Calculated properties

At the HSE06-D3(BJ)//r2SCAN+rVV10 level, the etch step (*O)3SiH + HF(g) + H2O(g) → (*O)2SiHF + *OH + H2O(g) (HF breaking the Si-O back bond, with H2O as the proton's relay) on OH-terminated SiO2(101) (α-cristobalite, single silanols, 4.9 OH nm⁻²) (lateral cell size: 1.63 nm²) shows a computed initial thin-slab band gap including surface states of 7.73 eV, a pre-reaction highest occupied energy level of the slab with respect to vacuum of -9.00 eV, a slab LUMO energy vs. vacuum before the reaction step of -1.27 eV, a computed band gap of the thin slab at the transition state, including surface states of 6.53 eV, a computed post-step slab gap (thin slab, incl. surface states, free of gaseous products) of 7.49 eV and a vacuum-aligned highest occupied level of the product slab, free of gaseous products of -8.75 eV.
According to r2SCAN+rVV10, the reaction N-SiH3* + NH2 → N-SiH2* + NH3 (hydrogen abstraction by a radical; following N-H* + SiH3(NiPr2) → N-SiH3* + HNiPr2; the grafted Si is bonded to one NH of the surface) on β-Si3N4(0001) terminated with 6.0 NH2 and 6.0 NH groups per nm² (computational cell spanning 1.50 nm^2) has a computed band gap of the thin slab before the reaction step (surface states included) of 3.89 eV, a computed thin-slab band gap including surface states at the transition state of 1.28 eV and a computed E_LUMO − E_HOMO of the thin slab after the step (surface states counted, any volatile product removed) of 2.13 eV.
At the HSE06-D3(BJ)//r2SCAN+rVV10 level, the etch step (*Si)2(*SiH)SiF + HF(g) → (*Si)(*SiH)SiF2 + *SiH (HF breaking the Si-Si back bond; biaxially strained by +2%) on Si(100)-(2×1), with one H on each dimer atom (1.23 nm² cell) (remark: its k-points omit Γ, so the gap may be too wide) shows a computed initial thin-slab band gap including surface states of 2.05 eV, a pre-reaction highest occupied energy level of the slab with respect to vacuum of -5.87 eV, a slab LUMO energy vs. vacuum before the reaction step of -3.83 eV, a computed band gap of the thin slab at the transition state, including surface states of 2.02 eV and a computed electronic gap of the thin slab model with surface-bound products, counting surface states of 2.17 eV.